Simulation summary

compound	symmetry	case	theory	remark	result
gas-phase dissociative electron attachment e⁻ + SnMe3(NiPr2) → SnMe3⁻ + NiPr2	-	-	r2SCAN-D4//ωB97X-D3(BJ)	not checked against measurements	reaction threshold energy from thermochemistry at 0 K 0.83 eV
free-standing fluorite (Fm-3m) CeO₂(110) slab with 8 cation layers	-	with 2 HCl taken up on each face per 42 Å² cell	r2SCAN+rVV10	not checked against measurements; sensitive to the arrangement of H	mean cation–anion bond length in cation layer 7 (numbered from the higher-vacuum-level side) 2.350 Å; mean cation–anion bond length in cation layer 8 (numbered from the higher-vacuum-level side) 2.351 Å
hexagonal HfB₂	No. 191	substitutional Ta on the Hf site	optB86b-vdW on r2SCAN geometries	not checked against measurements; may not be converged with the cell's size	defect formation energy of dissolved Ta, chemical potentials fixed by bulk Ta and bulk Hf 0.97 eV
the reaction Ni(Me-amd)2* + H* → Ni(Me-amd)* + HMe-amd* on Ni(111)	-	HMe-amd: N,N'-dimethylacetamidine, Me-amd: N,N'-dimethylacetamidinate	r2SCAN+rVV10//rev-vdW-DF2	this method puts whole depositions too far uphill	energy of reaction with all species adsorbed separately 0.49 eV
reaction Rh(EtCp)(cod)* → Rh(cyclo[CH2CH2CHCHCH2CHCHCH])(EtCp)* + H* on Rh(211) precovered with 7.3 CO per nm²	-	1.78 nm² cell, cod: 1,5-cyclooctadiene	RPBE//rev-vdW-DF2	the saddle has no imaginary mode on a rigid slab	apparent activation energy relative to the gas-phase reactant 3.83 eV; transition-state energy relative to that on the clean surface, both referenced to the gas phase 3.01 eV
orthorhombic TiSi₂	No. 70	unsupported (111) film with a thickness of 0.87 nm, made, with a the shortest axis and c the longest, 14 atomic layers, both faces Si-terminated and cut 0.28 Å above the next Si layer, with 4.4 H atoms/nm² adsorbed in an ordered layer on the top face, 300 K, current along [1-10]	PBEsol on rescaled r2SCAN geometries	not checked against measurements	G_ball/W 3.74 G₀/nm; area-specific ballistic conductance G_bal/A 0.335 ×10¹⁵ S/m²; ratio of ballistic conductance per cross-sectional area to that of the bulk 0.537; fraction of bulk conductivity at the same constant scattering time 0.266
β-Si₃N₄(0001) surface with 6.0 NH₂/nm² and 6.0 NH/nm²	-	reaction N-H* + Co(iPr-amd)2 → N-Co(iPr-amd)* + HiPr-amd (first ligand exchange; iPr-amd = N,N'-diisopropylacetamidinato), 1.50 nm² cell	HSE06-D3(BJ)//r2SCAN+rVV10	not checked against measurements; a structure isn't fully relaxed	E_ads before reaction (negative = bound) -1.02 eV; net reaction energy including product desorption, from separated reactants to separated products 0.37 eV; reaction energy for the lowest-energy site found, between separated reactants and separated products -0.06 eV; energy of the adsorbed products relative to the separated reactants, before desorption -0.61 eV
amorphous In₂O₃	-	In atom (bonded to 7 O at 2.10 to 2.38 Å), defect-free, quenched sample 6	r2SCAN with semicore states	such values missed their lab check, which had only other elements; a learned potential made the glass	¹¹⁵In quadrupolar coupling constant C_Q 161 MHz
amorphous In-Ga oxide (In:Ga = 1:2)	-	O atom (bonded to 1 In and 2 Ga; 3.91 Å from the defect) at interstitial H (charge -1; as a hydroxyl; nearest metals Ga at 2.5 Å, Ga at 2.6 Å, In at 2.6 Å, Ga at 2.8 Å and In at 2.8 Å)	LAK on r2SCAN geometries	such values missed their lab check; a learned potential made the glass; metals trap two of the electrons, and in HSE06 such forms are almost never as stable as charge +1; includes a lasting rearrangement of the glass	oxygen-17 quadrupolar coupling C_Q 4.33 MHz
third saddle point along the reaction path for Ge–O bond rupture by H₃PO₄ in water-solvated Ge(OH)₃-OGe(OH)₃ (cluster model for GeO₂)	-	2 further explicit waters, etchant at 1 mol/L, associative path; at this point: Ge-O breaks	ωB97M-V/SMD//B3LYP-D4	-	Ge(central)–O(leaving) Wiberg index 0.13; intrinsic atomic orbital (IAO) charge on the Ge center 1.79 e; net atomic charge of the leaving O from IAO population analysis -0.84 e
gas-phase dissociative ionization e⁻ + As(NH2)(NHtBu)2 → As(NH2)(NHtBu)⁺ + NHtBu + 2 e⁻	-	-	PBE0-D3(BJ)//ωB97X-D3(BJ)	not checked against measurements	reaction threshold energy from thermochemistry at 0 K 8.56 eV
amorphous SiO₂ surface at a coverage of 4.1 Si-CH₃ groups per nm²	-	C atom (in a molecule with no bond to the surface; bonded to H and 2 C; one of 5 alike) of intact adsorbed PhSH, coverage 0.69 per nm²	PBEsol ΔSCF on r2SCAN+rVV10 geometries	not checked against measurements; one small patch, and a learned potential made the glass	core-level C 1s binding-energy shift (relative to C bonded to H and 2 C in gaseous PhSH, a mean over 5 such atoms) -1.16 eV
reaction MoCp(CO)2(NO)* → Mo(cyclo[CCHCHCHCH])(CO)2(NO)* + H* on Mo(321) precovered with 10.8 NH per nm²	-	1.67 nm² cell	harmonic transition-state theory on RPBE//rev-vdW-DF2	the barrier may be far too high, as the path may not begin at the reactant's lowest pose; may be too fast, as any rise to the separated fragments isn't counted	log10 of the reactive sticking coefficient at 300 °C, neglecting site blocking by the layer -21.7
SiOₓ glass (x = 1.5, simulated as Si₄₄O₆₆)	-	one NH3 molecule, at one cell's bottleneck, in a ring of 8 Si and 7 O atoms, centred 1.72 Å from the nearest atom of the undisturbed glass, closest contact H to O 1.90 Å	r2SCAN+rVV10	the glass is a bond-switching model; for the intact gas, which may also react with the glass	diffusion jump length λ 4.3 Å; greatest start-to-end displacement of an atom of the glass matrix in the activated hop 0.5 Å; single-hop migration barrier from the shallower site (coarser settings) 0.94 eV; ETS − E(deeper site) for that single hop at coarser settings 1.04 eV
H₃PO₄ attack on a ZrF₃-OZr(OH)₃ cluster representing ZrO₂ with Zr–O bond rupture in aqueous medium	-	3 further explicit waters, etchant at 1 mol/L, a path on which the metal first binds the new group	LC-ωPBE-D3(BJ)/SMD//B3LYP-D4	this method missed its lab check; includes the metal's uptake of water; the metal may hold too few waters; forms with a further bridge, which can be much lower, were left out	relative Gibbs energy of TS4 (Zr-O bond breaking, 25 °C, separated reactants set to zero) -94.2 kJ mol⁻¹; Gibbs free energy change from the separated reactants to the product complex at 25 °C -100.8 kJ mol⁻¹
amorphous indium zinc oxide with an atomic In:Zn ratio of 2:1	-	Zn atom (bonded to 4 O; 2.03 Å from the defect) at an O vacancy (charge +2; the missing O was bonded to 2 In and 2 Zn; nearest metals Zn at 2.0 Å, In at 2.2 Å, Zn at 2.3 Å, In at 2.4 Å and In at 3.6 Å)	r²SCAN	such values missed their lab check; a learned potential made the glass; includes a lasting rearrangement of the glass	⁶⁷Zn quadrupole coupling constant (C_Q) 45.8 MHz; quadrupolar asymmetry parameter ηQ 0.51
amorphous In-Ga-Zn oxide (In:Ga:Zn = 2:1:2)	-	O atom (bonded to 1 Ga and 3 Zn at 1.88 to 2.06 Å), defect-free, quenched sample 5	r2SCAN with semicore states	such values missed their lab check; a learned potential made the glass; the sign means little, as η is near 1	oxygen-17 quadrupolar coupling C_Q 3.04 MHz
Nd-doped polar orthorhombic HfO₂ (Pca2₁) with Nd on 6.25% of cation sites and charge-compensating vacancies on 1.56% of O sites	-	(001) film at -2% biaxial strain, one quasi-random Hf30Nd2O63 cell, lowest unconstrained path found for polarization reversal in 32 formula units	HSE06 on r2SCAN+rVV10 geometries	not checked against measurements	energy barrier for polarization reversal 30.3 meV per formula unit
amorphous Ga-Zn oxide (Ga:Zn = 1:2)	-	Zn atom (bonded to 4 O at 1.86 to 2.21 Å), defect-free, quenched sample 4	LAK on r2SCAN geometries	such values missed their lab check; a learned potential made the glass	⁶⁷Zn quadrupole coupling constant (C_Q) 45.0 MHz
the first transition state in the aqueous oxidation of the Si-H bond of Si(OSiH3)(SiH3)2-H (a cluster model of silicon's native oxide) by H2O2 with F⁻	-	3 further explicit waters, etchant at 1 mol/L, its parts already together, multistep oxidation; at this point: Si-O forms and 2 H transfers	ωB97M-V/SMD//B3LYP-D4	-	Si(central)–H(leaving) Wiberg index 0.90; intrinsic atomic orbital (IAO) charge on the Si center 0.69 e; net atomic charge of the leaving H from IAO population analysis -0.15 e; bond order (Wiberg) of the nascent Si–O bond 0.26
Si₃H₈/CH₂CHCH₂-covered δ-Ni₂Si(100) (b < a < c, Ni-terminated, 2.9 CH₂CHCH₂/nm²)	-	1.05 nm² cell	r2SCAN+rVV10//rev-vdW-DF2	the same calculation in rev-vdW-DF2 missed its lab check on clean surfaces; the layer rearranges into a higher form than its reference, and a lower one may exist; an adsorbate has partly split; it may split as it lands	Ead (negative = bound) -2.57 eV; change in E_ads with respect to the pristine surface (positive = less strongly bound) 1.37 eV
β-SiC	-	B-B pair (B_C–B_C), 3C polytype, charge -1, spin 1/2, about C2v symmetry, nucleus: B with 4 Si at 1.92 to 1.97 Å, part of the defect and with the most spin, mean of 2 alike	PBEsol on HSE06 geometries	-	isotropic hyperfine parameter a for ¹¹B 17.3 MHz; ¹¹B anisotropic hyperfine constant b (A∥ = a + 2b) 14.6 MHz; ¹¹B quadrupolar coupling constant CQ 1.27 MHz; net spin within the atom's Voronoi cell 0.208 electrons
Si(110) with a full monolayer of H, one bound to each top Si atom	-	surface Si atom (bonded to H and 2 Si, and to O of the adsorbate; 0.2 Å above the adsorbate-free surface's top heavy atom; one of 2 alike) beside reacted N2O (split into N2 (with no bond to the surface) and O (on Si)), coverage 0.80 per nm²	PBEsol ΔSCF on r2SCAN+rVV10 geometries	other products may be lower	Si 2p3/2 core ionization energy (relative to the vacuum level of the surface with no adsorbate, calibrated using one experimental peak) 104.92 eV; binding energy offset of the silicon 2p3/2 photoemission peak from the substrate's own peak 0.89 eV
GaAlSb2	P-4m2	Mg on Al's site, an ordered alloy	r2SCAN+rVV10 with HSE06 band edges	this method missed its lab check	highest stable charge state 0.00 e; lowest stable charge state -1 e